First-principles data

## amorphous InGaZnO4 with a low mass density of 5.24 g cm⁻³, O atom (bonded to 2 In and 2 Zn; to 1 In and 2 Zn without the defect; 3.17 Å from the defect) at an O vacancy (charge +2; the missing O was bonded to 3 In and 1 Zn; nearest metals In at 2.4 Å, In at 2.6 Å, Zn at 2.8 Å, In at 3.2 Å and Zn at 3.3 Å)
r2SCAN results
remark: such values missed their lab check; a learned potential made the glass; includes a lasting rearrangement of the glass
¹⁷O quadrupolar coupling constant C_Q: 1.87 MHz
EFG asymmetry parameter η: 0.15